formula, space group, system, theory, remark, result
monoclinic (P21/c) HfO2 with S on 6.25% of the anion sites, -, "stress-free, Hf32O60S4 cell", HSE06 hybrid DFT, not checked against measurements, one third of the trace of the optical dielectric tensor 4.67
the reaction HfI4* + SiCl3* → HfI3* + SiCl3I* on Si-terminated HfSi(210) (axes b < c < a), -, -, r2SCAN+rVV10//rev-vdW-DF2, this method puts whole depositions too far uphill; an adsorbate has partly split, "reaction energy relative to isolated adsorbed species, without coadsorbate interactions 1.00 eV"
Ir, "Fm3̄m, cubic", "H atom adsorption on the (111) surface, unreconstructed stepped (332) surface with 12.5 Å wide terraces separated by close-packed, {111}-microfaceted B steps, one H every 8.1 Å along the step direction", DFT (PBEsol), the same calculation in r2SCAN+rVV10 missed its lab check, "step binding energy (most stable step site vs. most stable terrace site, positive if the step is favored) 0.14 eV; shift in step-edge energy per unit length for terrace-to-step transfer of hydrogen -17 meV/Å; log₁₀(θ_step/θ_terrace) for the most favorable step and terrace sites in the dilute Boltzmann limit at 25 °C 2.4; log₁₀(θ_step/θ_terrace) for the most favorable step and terrace sites in the dilute Boltzmann limit at 200 °C 1.5; log₁₀(θ_step/θ_terrace) for the most favorable step and terrace sites in the dilute Boltzmann limit at 400 °C 1.0"
amorphous GaZnO_x (Ga/Zn = 5/1), -, "O atom (bonded to 2 Ga and 1 Zn; 2.88 Å from the defect) at an O vacancy with one H 2.2 Å away (charge -1; as H on metal; the missing O was bonded to 2 Ga and 1 Zn; the metals nearest to the vacant site are Ga at 1.6 Å, Ga at 1.7 Å, Zn at 2.4 Å, Ga at 3.0 Å and Ga at 3.1 Å)", r2SCAN meta-GGA, such values missed their lab check; a learned potential made the glass; metals trap two of the electrons, C_Q(¹⁷O) 5.89 MHz; electric field gradient asymmetry parameter 0.20
ordered Hf₀.₅Zr₀.₅O₂, "Pc, monoclinic", "nearest-neighbor W_Hf–Y_Zr pair, ordered alloy, ground-state structure in each charge state", r2SCAN meta-GGA, not checked against measurements, "lowest principal value of the elastic dipole tensor for q = +1, EF = E_VBM (positive = expansive) -0.5 eV; middle of the three eigenvalues of the elastic dipole P, charge state q = +1, Fermi level pinned at the VBM, P > 0 for expansion 3.0 eV; most positive principal value of the elastic dipole tensor for charge state +1, Fermi level pinned at the VBM (positive for an expansive defect) 7.8 eV"
VN, Fm-3m, "in tension along [100], other stresses relaxed", r2SCAN meta-GGA, "in r2SCAN the structure is unstable, or nearly so, even before it's strained; run without spin, though a magnetic state lies lower at the highest stress", ΔV/V0 at 1% tensile strain 0.6 %; ΔV/V0 at 2.5% tensile strain 1.5 %; ΔV/V0 at 5% tensile strain 3.0 %; ΔV/V0 at 7.5% tensile strain 4.6 %; ΔV/V0 at 10% tensile strain 6.1 %; ΔV/V0 at 12.5% tensile strain 7.7 %
amorphous InZnO_x (In/Zn = 2/1), -, "O atom (bonded to 2 In and 2 Zn; 3.77 Å from the defect) at an O vacancy (charge 0; the missing O was bonded to 4 In; nearest metals In at 1.4 Å, In at 2.0 Å, In at 2.4 Å, In at 2.8 Å and Zn at 3.7 Å)", r2SCAN meta-GGA, not checked against measurements; a learned potential made the glass; with the core hole its sign may differ, initial-state chemical shift of the O 1s binding energy from its mean in the defect-free film 0.17 eV; initial-state O 1s core-level shift (CLS) from the same atom's binding energy in the pristine structure -0.06 eV
amorphous InGaO_x (In/Ga = 1/2), -, "O atom (bonded to 2 In and 1 Ga; to 3 In and 1 Ga without the defect; 2.55 Å from the defect) at an O vacancy (charge +2; the missing O was bonded to 3 In and 1 Ga; nearest metals In at 2.3 Å, In at 2.3 Å, Ga at 2.5 Å, In at 2.9 Å and Ga at 3.6 Å)", r2SCAN meta-GGA, such values missed their lab check; a learned potential made the glass; includes a lasting rearrangement of the glass, C_Q(¹⁷O) 5.91 MHz; electric field gradient asymmetry parameter 0.19